| compound | space group | case | functional | formation energy [eV] |
|---|---|---|---|---|
| CdHgZn2S4 | P3m1 | neutral vacancy on the Hg sublattice, 32-atom cell, from the pure elements | PBE | 2.65 |